## the gas-phase reaction Ga(tBu)Cl2 → GaCl2 + tBu
PBE0-D3(BJ) results
Ga-C distance to the leaving ligand in the reactant: 1.971 Å
total Wiberg-Mayer bond order to the leaving ligand: 0.81
relaxed force constant of the bond that breaks: 210 N/m
Bader charge on the leaving ligand in the reactant: -0.24 e
electronic dissociation energy to unrelaxed fragments: 298 kJ/mol

## gas-phase reaction GaMe2Et → GaMe2 + Et
PBE0-D3(BJ) results
Ga-C distance to the leaving ligand in the reactant: 1.971 Å
total Wiberg-Mayer bond order to the leaving ligand: 0.86
relaxed force constant of the bond that breaks: 220 N/m
Bader charge on the leaving ligand in the reactant: -0.42 e
electronic dissociation energy to unrelaxed fragments: 334 kJ/mol